[r2SCAN] BeP2 (I41/amd), (102) surface: surface energy γ = 1.11 J/m²
[r²SCAN+rVV10] CdGa₄P₄S (11-20) (R3m): surface energy γ = 0.92 J/m²
[r2SCAN] Mn₄N₃ (I4/mmm): volume = 10.1 A^3/atom
[r²SCAN+rVV10] PdSeO₄ (palladium selenate) (C2/c): enthalpy of formation = -0.57 eV atom⁻¹
[r²SCANh] Ca₈Mg₈SiO₄(AsO₄)₇F₈ (C2): volumetric mass density = 3.73 g/cc, decomposition energy ΔEd (compound minus competing phases) = 24 meV per atom
[NEVPT2] calcite-type scandium borate: Cr³⁺ ⁴T2 band energy = 1.928 eV, E(⁴T_1(F)) of Cr³⁺ = 2.93 eV
[r²SCAN+U] SrSiF₆ (strontium hexafluorosilicate) (R-3m): magnetic moment per atom = 0.00 Bohr magnetons per atom
[r2SCAN] AgSbTe₂ (silver antimony telluride) (R-3m), (01-12) face: surface energy γ = 0.23 J/m²
[r²SCAN+D4] SbS (P-3m1): calculated bandgap energy = 0.00 eV
[r2SCAN] NeCu64 (Fm-3m), no spin: volumetric mass density = 8.99 g/cc, E_coh per atom = 3.74 eV atom⁻¹, density of states at the Fermi energy = 0.263 per eV per atom
[r2SCAN] Zn2GeS4 (I-4): volumetric mass density = 3.81 g/cc, decomposition energy ΔEd (compound minus competing phases) = 19 meV per atom, E_coh per atom = 3.38 eV atom⁻¹
[r2SCAN] Zr₃Sn₂S₈ (C2/m): enthalpy of formation = -1.34 eV atom⁻¹
[the study of doping limits (r²SCAN, against HSE06's band edges)] Sr₂Sn (Pnma): p-type doping limit above the VBM = -0.52 eV
[r²SCAN+rVV10] LiCuIn₂Te₄ (I-4): volume = 31.1 A^3/atom
[r²SCAN+rVV10] HfTi₄N₄ (310) (I4/m): surface energy γ = 1.89 J/m²
[HSE06] SrPbGeO₄ (P2₁2₁2₁): calculated smallest direct band-gap energy Eg,dir = 4.84 eV, calculated SOC-corrected band gap = 4.49 eV
[r2SCAN] GdPd₂Al₃ (20-21) (P6/mmm): surface energy γ = 1.59 J/m²
[r2SCAN] Th₂Ni₂Hg (P4/mbm): incompressibility = 105 GPa
[r²SCAN+rVV10] ZrCuSiAs (P4/nmm): incompressibility = 137 GPa
[HSE06] Cs₂CaCl₄ (I4/mmm): calculated bandgap energy = 6.42 eV
[r2SCAN] Li4MgHg (P-3m1), (11-20) surface: electron work function = 3.45 eV
[HSE06] ScSbS₃ (Pnma): calculated bandgap energy = 2.17 eV
[r²SCANh] LiCr(CO3)2 (R-3): volume = 9.0 A^3/atom
[r2SCAN] CeTi2O6 (C2/m), neutral Ti vacancy: change in total supercell magnetisation on introducing a vacancy = 0.00 Bohr magnetons
[r²SCAN+rVV10] LiB₆C (Amm2): volume = 7.4 A^3/atom
[r2SCAN] HgCd₂O₃ (R-3m): magnetic moment per atom = 0.00 Bohr magnetons per atom
[an optimally tuned hybrid (PBE-based, with a spin-orbit correction)] Ba₂Cu₂ZrSe₅ (C2/m): excess of the minimum direct energy gap over Eg as predicted by the optimally tuned hybrid = 0.23 eV
[HSE06+D3] ZrSnO₃ (R-3): enthalpy of formation = -2.54 eV atom⁻¹
[derived from HSE06, and from the study of self-trapping (r²SCAN, with the carrier's self-interaction removed), with any spin-orbit correction] cubic barium zirconate: calculated band gap (including any spin-orbit correction) minus the self-trapped hole level depth = 3.34 eV
[r2SCAN] La2MgTiO6 (P21/c): magnetic moment per atom = 0.00 Bohr magnetons per atom
[r2SCAN] Hf₂TiN₃ (001) (I4/mmm): energy of fluorine adsorption with the regularized-restored SCAN (r²SCAN) functional = -2.389 eV
[HSE06+D3] Te₄O₉ (R-3): magnetic moment per atom = 0.00 Bohr magnetons per atom